Calculated properties

Q: What does r2SCAN+rVV10 give for the reaction O-WF5* + H2O → O-WF4(OH)* + HF (co-reactant's ligand exchange; following O-H* + WF6 → O-WF5* + HF; the grafted W is bonded to one O of the surface) on hydroxylated (101) surface of α-cristobalite SiO₂, 4.9 OH nm⁻², all single silanols (in-plane supercell area 1.63 nm²) (remark: not checked against measurements)?
A: The precursor-state adsorption energy before reaction (negative = bound) is -0.74 eV, the E_rxn (separated products vs. separated reactants) is 0.11 eV, the ΔE_rxn from the separated reactants to the separated products, at the most favourable site found is -0.03 eV, the reaction energy from separated reactants to adsorbed products, before desorption is 0.01 eV and the product desorption energy is 0.10 eV.

Task: estimate the r2SCAN+rVV10 result for the etch step (*Si)SiF3 + HF(g) → *SiH + SiF4(g) (HF breaking the last Si-Si back bond; once the site has reacted with 2 HF) on Si(100)(2×1)-H, one H atop each dimer atom (1.18 nm² slab cell) (remark: not checked against measurements).
Answer: adsorption energy of the unreacted molecule (negative = exothermic) -0.28 eV, reaction energy at infinite separation of both reactants and products -1.50 eV, reaction energy from the separated reactants to the adsorbed products, before desorption -1.78 eV and E_des of the gaseous product 0.28 eV